DFT results

compound	experimental value	method	remark	result
grossite CaAl4O7(110)/monoclinic ZrO2(110) interface	-	r²SCAN+rVV10 with HSE06 band edges	-	valence offset (film less substrate) -0.0950 eV; conduction offset (film less substrate) 0.583 eV
GaN covered by In2O3	In2O3 on GaN: Schottky barrier for electrons 0.63 eV (298 K, Sn-doped In2O3 (ITO) contact, deposited without oxygen flow, ideality factor 2.10, I-V)	r²SCAN with hybrid band edges	a learned potential made the glass; this method failed a lab check: barrier for electrons	electron barrier -1.89 eV
tetragonal CrO2(100) deposited on rhombohedral Sb2Te3(0001)	-	r²SCAN+rVV10	this method failed a lab check: work of separation	work of separation 0.336 J/m²
t-HfO2(100)/tetragonal MgF2(110) interface	-	r²SCAN+rVV10 with HSE06 band edges	-	valence offset (film less substrate) 2.61 eV; conduction offset (film less substrate) -0.713 eV